Computed values

freestanding (110)-oriented rutile TiO2 (P42/mnm) film 6 cation layers thick, 2×1 cell, bare, 1 Zr_Ti per 38 Å² cell, dopants in the middle layers
functional: PBEsol on r²SCAN+rVV10 geometries
remark: not checked against measurements
solution energy (taking up monoclinic ZrO2 and giving off rutile TiO2): 0.635 eV per Zr
absolute difference in vacuum-level step between the doped and undoped films: 0.21 eV